First-principles data

[r2SCAN meta-GGA] ordered Al0.75In0.25O in Amm2, No. 38: computed band gap = 2.45 eV
[HSE06 hybrid DFT] Ba2CaTeO6 in Fm-3m, No. 225, (110) face, film thickness 5.9 Å: computed smallest direct gap = 3.519 eV
[PET-OMat-S+D3(BJ) (machine-learned potential)] Mg2Zn3STe4 in R3m, No. 160: formation energy = -0.67 eV/atom
[r2SCAN meta-GGA] intermetallic LaZrCo10 in Pmmm, No. 47, neutral vacancy on the Co sublattice (VCo) (site 1 of 5), supercell size: 24 atoms: density of states within about 0.4 eV of the Fermi level = 0.934 states/eV per atom, spin polarisation near the Fermi level = -62.87 %, net spin moment of the cell = 27.78 μB, largest spin moment on one atom = 1.735 μB
[HSE06 hybrid DFT] Ti11PdIr4 in C2, middle pair: density of states within about 0.4 eV of the Fermi level = 0.769 states/eV per atom
[r2SCAN+rVV10] Pb4SnSe2Te3 in Imm2, No. 44, (010) face, film thickness 9.5 Å: ionization energy = 4.59 eV
[MS0] Sc3Ga in P63/mmc, (10-10) surface, 10.7 Å film: density of states within about 0.2 eV of the Fermi level = 1.415 states/eV per atom
[r2SCAN+SOC] copper platinum antimonide (CuPtSb) in F-43m, No. 216, (110) face, film thickness 10.7 Å: work function = 4.81 eV